Within r2SCAN, Au₂Ga [P2₁/m] is found to have an elastic stiffness constant C44 of 26.0 GPa, an elastic stiffness constant C55 of 28.9 GPa, an elastic stiffness constant C66 of 26.3 GPa, an elastic stiffness constant C15 of -6.9 GPa, an elastic stiffness constant C25 of 1.5 GPa and an elastic stiffness constant C35 of -7.3 GPa.
Within r2SCAN, BeGeLi₂S₄ [I4̄] is found to have an elastic stiffness constant C11 of 80.7 GPa, an elastic stiffness constant C12 of 27.9 GPa, an elastic stiffness constant C13 of 44.6 GPa, an elastic stiffness constant C33 of 68.8 GPa, an elastic stiffness constant C44 of 42.1 GPa and an elastic stiffness constant C66 of 28.4 GPa.
Within r2SCAN, InSe₃V [P2₁/m] is found to have an elastic stiffness constant C44 of 27.1 GPa, an elastic stiffness constant C55 of 15.8 GPa, an elastic stiffness constant C66 of 24.7 GPa, an elastic stiffness constant C15 of -19.4 GPa, an elastic stiffness constant C25 of -1.4 GPa and an elastic stiffness constant C35 of -8.9 GPa.
InPdPt [C2/m] was studied in r2SCAN, where its elastic stiffness constant C46 equals 2.0 GPa.